* ZnV₃ [Pm-3n], start: r²SCAN: G₀W₀@r2SCAN lifetime of electrons at 2 eV by G0W0 4.0 fs, inelastic mean free path of electrons at 2 eV by G0W0 1.0 nm, lifetime of holes at 2 eV by G0W0 3.2 fs, inelastic mean free path of holes at 2 eV by G0W0 0.7 nm, inelastic mean free path of electrons at 5 eV by G0W0 0.5 nm
* Bi₃Te₂Se₂ [C2/m]: G₀W₀@r2SCAN lifetime of electrons at 2 eV by G0W0 5.1 fs, inelastic mean free path of electrons at 2 eV by G0W0 2.7 nm, inelastic mean free path of electrons at 5 eV by G0W0 2.24 nm, lifetime of holes at 2 eV by G0W0 16.5 fs, inelastic mean free path of holes at 2 eV by G0W0 5.3 nm
* Cr3Si-type HgTi₃: G₀W₀@r2SCAN lifetime of electrons at 2 eV by G0W0 3.28 fs, inelastic mean free path of electrons at 2 eV by G0W0 0.7 nm, inelastic mean free path of electrons at 5 eV by G0W0 0.4 nm, lifetime of holes at 2 eV by G0W0 2.3 fs, inelastic mean free path of holes at 2 eV by G0W0 0.8 nm
* Hf3GaC2 [P63/mmc]: G₀W₀@r2SCAN lifetime of electrons at 2 eV by G0W0 11.3 fs, inelastic mean free path of electrons at 2 eV by G0W0 6.2 nm, inelastic mean free path of electrons at 5 eV by G0W0 1.11 nm, lifetime of holes at 2 eV by G0W0 10.0 fs, inelastic mean free path of holes at 2 eV by G0W0 3.5 nm
* Hf₃C₂N [P-3m1]: G₀W₀@r2SCAN lifetime of electrons at 2 eV by G0W0 10.4 fs, inelastic mean free path of electrons at 2 eV by G0W0 10.3 nm, inelastic mean free path of electrons at 5 eV by G0W0 1.61 nm, lifetime of holes at 2 eV by G0W0 16.9 fs, inelastic mean free path of holes at 2 eV by G0W0 10.1 nm
* AlPdSc₂ [Fm-3m]: G₀W₀@r2SCAN lifetime of electrons at 2 eV by G0W0 3.8 fs, inelastic mean free path of electrons at 2 eV by G0W0 1.1 nm, inelastic mean free path of electrons at 5 eV by G0W0 0.4 nm, lifetime of holes at 2 eV by G0W0 3.4 fs, inelastic mean free path of holes at 2 eV by G0W0 1.8 nm
* Sr3Au2 [R-3]: G₀W₀@r2SCAN lifetime of electrons at 2 eV by G0W0 3.4 fs, inelastic mean free path of electrons at 2 eV by G0W0 0.5 nm, inelastic mean free path of electrons at 5 eV by G0W0 0.254 nm
* Sc2GeTe [R-3m]: G₀W₀@r2SCAN lifetime of electrons at 2 eV by G0W0 11.2 fs, inelastic mean free path of electrons at 2 eV by G0W0 2.7 nm, inelastic mean free path of electrons at 5 eV by G0W0 0.8 nm, lifetime of holes at 2 eV by G0W0 6.5 fs, inelastic mean free path of holes at 2 eV by G0W0 2.2 nm
* Th₂Se₃ [Pnma]: G₀W₀@r2SCAN lifetime of electrons at 2 eV by G0W0 2.7 fs, inelastic mean free path of electrons at 2 eV by G0W0 0.1 nm, inelastic mean free path of electrons at 5 eV by G0W0 0.3 nm, lifetime of holes at 2 eV by G0W0 4.2 fs, inelastic mean free path of holes at 2 eV by G0W0 1.21 nm
* TiO [P-62m]: G₀W₀@r2SCAN lifetime of electrons at 2 eV by G0W0 5.16 fs, inelastic mean free path of electrons at 2 eV by G0W0 0.7 nm, inelastic mean free path of electrons at 5 eV by G0W0 0.4 nm, lifetime of holes at 2 eV by G0W0 8.2 fs, inelastic mean free path of holes at 2 eV by G0W0 1.8 nm
* Sc2InAl [Fm-3m]: G₀W₀@r2SCAN lifetime of electrons at 2 eV by G0W0 2.6 fs, inelastic mean free path of electrons at 2 eV by G0W0 0.8 nm, inelastic mean free path of electrons at 5 eV by G0W0 0.48 nm, lifetime of holes at 2 eV by G0W0 5.5 fs, inelastic mean free path of holes at 2 eV by G0W0 3.5 nm
* Nb3B4 [Immm]: G₀W₀@r2SCAN lifetime of electrons at 2 eV by G0W0 13.4 fs, inelastic mean free path of electrons at 2 eV by G0W0 7.3 nm, inelastic mean free path of electrons at 5 eV by G0W0 1.34 nm, lifetime of holes at 2 eV by G0W0 15.9 fs, inelastic mean free path of holes at 2 eV by G0W0 5.7 nm
* Bi₂SrLi₂ [P4/nmm]: G₀W₀@r2SCAN lifetime of electrons at 2 eV by G0W0 22.2 fs, inelastic mean free path of electrons at 2 eV by G0W0 11.3 nm, inelastic mean free path of electrons at 5 eV by G0W0 1.65 nm, lifetime of holes at 2 eV by G0W0 2.2 fs, inelastic mean free path of holes at 2 eV by G0W0 1.1 nm
* VReBe4 [F-43m]: G₀W₀@r2SCAN lifetime of electrons at 2 eV by G0W0 7.2 fs, inelastic mean free path of electrons at 2 eV by G0W0 3.0 nm, inelastic mean free path of electrons at 5 eV by G0W0 1.1 nm, lifetime of holes at 2 eV by G0W0 11.2 fs, inelastic mean free path of holes at 2 eV by G0W0 2.7 nm
* AlTi₃ [P6₃/mmc], start: r²SCAN: G₀W₀@r2SCAN lifetime of electrons at 2 eV by G0W0 3.8 fs, inelastic mean free path of electrons at 2 eV by G0W0 0.9 nm, lifetime of holes at 2 eV by G0W0 2.6 fs, inelastic mean free path of holes at 2 eV by G0W0 0.6 nm, inelastic mean free path of electrons at 5 eV by G0W0 0.3 nm
* ZrBi2 [Pnnm]: G₀W₀@r2SCAN lifetime of electrons at 2 eV by G0W0 8.8 fs, inelastic mean free path of electrons at 2 eV by G0W0 1.7 nm, inelastic mean free path of electrons at 5 eV by G0W0 0.4 nm, lifetime of holes at 2 eV by G0W0 10.4 fs, inelastic mean free path of holes at 2 eV by G0W0 2.9 nm
* In₂AgSe₄ [I-4], start: r²SCAN: G₀W₀@r2SCAN lifetime of electrons at 2 eV by G0W0 12.9 fs, inelastic mean free path of electrons at 2 eV by G0W0 5.2 nm, lifetime of holes at 2 eV by G0W0 1.4 fs, inelastic mean free path of holes at 2 eV by G0W0 0.36 nm, inelastic mean free path of electrons at 5 eV by G0W0 1.0 nm
* Be₃Ni₄Si [R-3m]: G₀W₀@r2SCAN lifetime of electrons at 2 eV by G0W0 5.6 fs, inelastic mean free path of electrons at 2 eV by G0W0 6.3 nm, inelastic mean free path of electrons at 5 eV by G0W0 1.98 nm, lifetime of holes at 2 eV by G0W0 4.8 fs, inelastic mean free path of holes at 2 eV by G0W0 0.8 nm
* CoYSi₂ [Cmcm]: G₀W₀@r2SCAN lifetime of electrons at 2 eV by G0W0 7.8 fs, inelastic mean free path of electrons at 2 eV by G0W0 3.6 nm, inelastic mean free path of electrons at 5 eV by G0W0 1.1 nm, lifetime of holes at 2 eV by G0W0 3.4 fs, inelastic mean free path of holes at 2 eV by G0W0 0.7 nm
* NiCoSi₄ [R-3m]: G₀W₀@r2SCAN lifetime of electrons at 2 eV by G0W0 23.1 fs, inelastic mean free path of electrons at 2 eV by G0W0 14.4 nm, inelastic mean free path of electrons at 5 eV by G0W0 3.9 nm, lifetime of holes at 2 eV by G0W0 12.7 fs, inelastic mean free path of holes at 2 eV by G0W0 2.9 nm
* InZr₂C MAX phase: G₀W₀@r2SCAN lifetime of electrons at 2 eV by G0W0 9.7 fs, inelastic mean free path of electrons at 2 eV by G0W0 5.2 nm, inelastic mean free path of electrons at 5 eV by G0W0 0.8 nm, lifetime of holes at 2 eV by G0W0 6.5 fs, inelastic mean free path of holes at 2 eV by G0W0 2.6 nm
* Sc₂SbS [Pnma]: G₀W₀@r2SCAN lifetime of electrons at 2 eV by G0W0 2.6 fs, inelastic mean free path of electrons at 2 eV by G0W0 0.33 nm, inelastic mean free path of electrons at 5 eV by G0W0 0.5 nm, lifetime of holes at 2 eV by G0W0 10.8 fs, inelastic mean free path of holes at 2 eV by G0W0 3.3 nm
* Zr4RuPd [P4/mcc], start: r²SCAN: G₀W₀@r2SCAN lifetime of electrons at 2 eV by G0W0 4.0 fs, inelastic mean free path of electrons at 2 eV by G0W0 1.0 nm, lifetime of holes at 2 eV by G0W0 3.3 fs, inelastic mean free path of holes at 2 eV by G0W0 1.2 nm, inelastic mean free path of electrons at 5 eV by G0W0 0.3 nm
* Ag₃Sc₂ [I4/mmm]: G₀W₀@r2SCAN lifetime of electrons at 2 eV by G0W0 3.05 fs, inelastic mean free path of electrons at 2 eV by G0W0 0.6 nm, inelastic mean free path of electrons at 5 eV by G0W0 0.4 nm, lifetime of holes at 2 eV by G0W0 3.7 fs, inelastic mean free path of holes at 2 eV by G0W0 2.5 nm
* Hf4C3 [C2/m], start: r²SCAN: G₀W₀@r2SCAN lifetime of electrons at 2 eV by G0W0 6.7 fs, inelastic mean free path of electrons at 2 eV by G0W0 3.3 nm, lifetime of holes at 2 eV by G0W0 8.2 fs, inelastic mean free path of holes at 2 eV by G0W0 1.9 nm, inelastic mean free path of electrons at 5 eV by G0W0 1.0 nm
* InCu₃ [Pmmn], start: r²SCAN: G₀W₀@r2SCAN lifetime of electrons at 2 eV by G0W0 14.7 fs, inelastic mean free path of electrons at 2 eV by G0W0 16.8 nm, lifetime of holes at 2 eV by G0W0 20.7 fs, inelastic mean free path of holes at 2 eV by G0W0 4.6 nm, inelastic mean free path of electrons at 5 eV by G0W0 4.4 nm
* Ni₆WV [P4/mmm], start: r²SCAN: G₀W₀@r2SCAN lifetime of electrons at 2 eV by G0W0 3.6 fs, inelastic mean free path of electrons at 2 eV by G0W0 1.2 nm, lifetime of holes at 2 eV by G0W0 4.1 fs, inelastic mean free path of holes at 2 eV by G0W0 0.6 nm, inelastic mean free path of electrons at 5 eV by G0W0 1.1 nm
* Zr₃B₄ [Immm]: G₀W₀@r2SCAN lifetime of electrons at 2 eV by G0W0 8.7 fs, inelastic mean free path of electrons at 2 eV by G0W0 5.6 nm, inelastic mean free path of electrons at 5 eV by G0W0 1.21 nm, lifetime of holes at 2 eV by G0W0 6.6 fs, inelastic mean free path of holes at 2 eV by G0W0 1.8 nm
* InMg₂N [P6₃/mmc]: G₀W₀@r2SCAN lifetime of electrons at 2 eV by G0W0 6.2 fs, inelastic mean free path of electrons at 2 eV by G0W0 9.2 nm, inelastic mean free path of electrons at 5 eV by G0W0 1.6 nm, lifetime of holes at 2 eV by G0W0 6.0 fs, inelastic mean free path of holes at 2 eV by G0W0 2.7 nm
* Co₂BaP₂ [I4/mmm]: G₀W₀@r2SCAN lifetime of electrons at 2 eV by G0W0 3.6 fs, inelastic mean free path of electrons at 2 eV by G0W0 1.6 nm, inelastic mean free path of electrons at 5 eV by G0W0 1.3 nm, lifetime of holes at 2 eV by G0W0 3.8 fs, inelastic mean free path of holes at 2 eV by G0W0 0.7 nm
* Y₄Sb₃S [R-3m], start: r²SCAN: G₀W₀@r2SCAN lifetime of electrons at 2 eV by G0W0 6.2 fs, inelastic mean free path of electrons at 2 eV by G0W0 2.7 nm, lifetime of holes at 2 eV by G0W0 12.9 fs, inelastic mean free path of holes at 2 eV by G0W0 3.9 nm, inelastic mean free path of electrons at 5 eV by G0W0 1.0 nm
* D022 Ga₃Hf [I4/mmm]: G₀W₀@r2SCAN lifetime of electrons at 2 eV by G0W0 18.4 fs, inelastic mean free path of electrons at 2 eV by G0W0 12.4 nm, inelastic mean free path of electrons at 5 eV by G0W0 1.9 nm, lifetime of holes at 2 eV by G0W0 9.8 fs, inelastic mean free path of holes at 2 eV by G0W0 7.1 nm